Simulation summary

- HgAsP (P3m1, #156), (11-20) surface plane, 7.0 Å film: PBEsol E_vac − E_CBM 4.49 eV
- Al₂CrHf₃C₂ (P3m1, #156), neutral vacant Al site (12-fold site), 32-atom cell: r2SCAN average outward displacement of the defect's nearest neighbors -0.004 Å, largest displacement of a host atom 0.123 Å
- CuPbTe₂ (P4/nmm, #129): HSE06 average DOS within approximately ±0.4 eV of the Fermi level 0.159 states/eV per atom
- rhombohedral AlBiO₃, As replacing Al, 1 in 8: DD-r²SCANH computed width of the largest electronic gap close to E_F 3.150 eV, computed HOMO-LUMO gap 3.150 eV
- HgCd₃Se₄ (Amm2, #38): WC enthalpy of formation -0.44 eV per atom
- Co₂Fe₃ (P4/mmm, #123), (110) surface plane, 4.0 Å film: PBEsol E_vac − E_F 4.87 eV
- Ca8BiSb5 (I-4), neutral Ca interstitial, 28-atom cell: r2SCAN largest displacement of a host atom 0.421 Å
- Zn₄Cu₄Hf (I4/mmm, #139), (100) surface plane, 4.2 Å film: HSE06 (remark: doubtful) E_vac − E_F 4.34 eV
- AgBa₂O₄ (I4/mmm, #139), (100) surface plane, 10.3 Å film: PBEsol average DOS within approximately ±0.2 eV of the Fermi level 0.823 states/eV per atom
- CoAg3Zn4 (P4/mmm), (110) surface, 8.0 Å film: MACE-MPA-0 (machine-learned potential) surface energy γ 0.96 J/m^2
- Mg₂Ge₂PAs₃ (P1, #1): B1WC computed band gap 1.85 eV
- La₆NO₅ (C2/m, #12): PBEsol bulk modulus K 139 GPa
- Ni₂B (Pnma, #62): r2SCAN average DOS within approximately ±0.4 eV of the Fermi level 0.576 states/eV per atom
- AgPd₂Ca₂ (C2/m, #12): PBEsol (remark: doubtful: it relaxed to a cell whose proportions differ from the given one's by over 8%) average DOS within approximately ±0.4 eV of the Fermi level 0.355 states/eV per atom
- Y5NiSe4 (I4/m): r²SCAN+rVV10 average DOS within approximately ±0.2 eV of the Fermi level 0.651 states/eV per atom
- Cr2Hf2WC5 (R-3m): r2SCAN average DOS within approximately ±0.4 eV of the Fermi level 0.304 states/eV per atom, spin polarization ratio near the Fermi energy 36.93 %, maximum local spin moment 2.264 Bohr magnetons